Computed values

LiCuO2 [#12] was studied in r2SCAN+U, where its K0 equals 92 GPa.
Li17MnHfTa17O36 [#8] was studied in r2SCAN meta-GGA, where its shear modulus equals 116 GPa and its Young's modulus E equals 285 GPa.
Within r2SCAN+rVV10, a Ba2Gd2O5(110) slab [#99] is found to have a surface energy per unit area of 0.8 J/m^2.
Within r2SCAN meta-GGA, Ta2Ag2Al2C [#166] is found to have a theoretical density of 9.87 g cm⁻³, a cohesive energy (E_coh) of 5.55 eV per atom and a D(EF) of 0.169 per eV per atom.
K7CuTa8O24 [#99] was studied in r2SCAN meta-GGA, where its shear modulus equals 105 GPa and its Young's modulus E equals 265 GPa.
Within r2SCAN+U+rVV10, GeMoO2(PO4) [#14] is found to have a cell volume per atom of 12 Å^3/atom.
Within HSE06 hybrid DFT, MgAs2N4 [#148] is found to have a calculated energy band gap of 3.9 eV.
O vacancy in LaTa3O9 [Pnma] was studied in the study of a defect (r2SCAN, against HSE06's band edges), where its E_f(V_O) at EF = E_VBM + Eg/2 in the O-poor limit equals -2.25 eV.